DFT results

DFT (r2SCAN) run on Ti at the Σ = 5 (310)[001] symmetric tilt grain boundary in bcc Mo, solute concentration per unit boundary area: 1.27 nm⁻² (remark: this method missed its lab check; the solute's site lies off the boundary plane) finished: segregation energy at the most stable site, relative to the most stable site in bulk Mo (negative = bound) = 0.11 eV